rev-vdW-DF2//r²SCAN+rVV10 gives PH3 adsorbed on fluorinated rutile GeO2(110), with 5.6 terminal F and 5.6 bridging F per nm² (coverage 0.93 per nm², intact) (remark: not checked against measurements; depends on the slab's thickness) an adsorption energy (negative if bound) of -0.27 eV.

r²SCAN predicts that a N antisite on the B site (NB) in BN (F-43m, No. 216) (spin magnetic moments of 1 and 0 μB in charge states -1 and -2, respectively, metastable in charge state -2) (remark: such values missed their lab check) has an emission width at 0 K (hole capture at charge -2) of 0.59 eV.

rev-vdW-DF2 gives the reaction 22/5 Ti5Si3(s) + Si2H6(g) → 19/5 Ti5Si4(s) + 3 TiH2(s) (remark: not checked against measurements) an electronic reaction energy of -5.29 eV, a reaction free energy with each gas at 1 bar (200 °C) of -3.89 eV, a reaction free energy with each gas at 1 bar (300 °C) of -3.62 eV and a reaction free energy with each gas at 1 bar (400 °C) of -3.34 eV.

r²SCAN+rVV10 on rescaled r²SCAN geometries gives P migration by the interstitial mechanism in TaN (P-6m2) (at rest P takes a site of N and pushes that atom out) (remark: not checked against measurements; the small cell strains the interstitial, raising its energy; the small cell strains the saddle, raising its energy; a lower path may have been missed) a migration barrier for diffusion in three dimensions (without zero-point energy) of 5.77 eV and a migration barrier for diffusion in three dimensions (with zero-point energy from r2SCAN) of 5.75 eV.